DFT results

The 119Sn Mössbauer spectrum of hexagonal Ca5Sn3 (space group No. 193) was studied in DFT (r2SCAN), where its Sn Mössbauer isomer shift with respect to CaSnO3 or SnO2 equals 1.97 mm/s, its quadrupole splitting ΔE_Q of Sn equals -1.76 mm/s, its electric field gradient V_zz at Sn equals 20.0 ×10²¹ V/m² and its asymmetry parameter η of the Sn EFG tensor equals 0.64.
Within DFT (r2SCAN), the 119Sn Mössbauer spectrum of rhombohedral Sc4Pt3Sn (space group No. 166) is found to have a Sn Mössbauer isomer shift with respect to CaSnO3 or SnO2 of 1.85 mm/s, a quadrupole splitting ΔE_Q of Sn of 0.39 mm/s, an electric field gradient V_zz at Sn of -4.68 ×10²¹ V/m² and an asymmetry parameter η of the Sn EFG tensor of 0.00.
The 119Sn Mössbauer spectrum of cubic Ta6RhSn (space group No. 200) was studied in DFT (r2SCAN), where its Sn Mössbauer isomer shift with respect to CaSnO3 or SnO2 equals 1.33 mm/s and its quadrupole splitting ΔE_Q of Sn equals 0.00 mm/s.
Within DFT (r2SCAN), the 119Sn Mössbauer spectrum of triclinic Na2PdSnF8 (space group No. 2) is found to have a Sn Mössbauer isomer shift with respect to CaSnO3 or SnO2 of -0.24 mm/s, a quadrupole splitting ΔE_Q of Sn of -1.18 mm/s, an electric field gradient V_zz at Sn of 14.0 ×10²¹ V/m² and an asymmetry parameter η of the Sn EFG tensor of 0.35.
The 119Sn Mössbauer spectrum of orthorhombic SrZnSnSe4 (space group No. 40) was studied in r2SCAN+rVV10, where its Sn Mössbauer isomer shift with respect to CaSnO3 or SnO2 equals 1.60 mm/s, its quadrupole splitting ΔE_Q of Sn equals 0.50 mm/s, its electric field gradient V_zz at Sn equals -5.98 ×10²¹ V/m² and its asymmetry parameter η of the Sn EFG tensor equals 0.24.
Within r2SCAN+rVV10, the 119Sn Mössbauer spectrum of rhombohedral Y8SnAs3Te4 (space group No. 166) is found to have a Sn Mössbauer isomer shift with respect to CaSnO3 or SnO2 of 1.88 mm/s, a quadrupole splitting ΔE_Q of Sn of -0.12 mm/s, an electric field gradient V_zz at Sn of 1.41 ×10²¹ V/m² and an asymmetry parameter η of the Sn EFG tensor of 0.00.
The 119Sn Mössbauer spectrum of SrCu2Sn (space group R-3m) was studied in DFT (r2SCAN), where its Sn Mössbauer isomer shift with respect to CaSnO3 or SnO2 equals 1.51 mm/s, its quadrupole splitting ΔE_Q of Sn equals -0.47 mm/s, its electric field gradient V_zz at Sn equals 5.71 ×10²¹ V/m² and its asymmetry parameter η of the Sn EFG tensor equals 0.00.
Within DFT (r2SCAN), the 119Sn Mössbauer spectrum of triclinic La3RuSn (space group No. 2) is found to have a Sn Mössbauer isomer shift with respect to CaSnO3 or SnO2 of 1.83 mm/s, a quadrupole splitting ΔE_Q of Sn of -0.50 mm/s, an electric field gradient V_zz at Sn of 5.86 ×10²¹ V/m² and an asymmetry parameter η of the Sn EFG tensor of 0.39.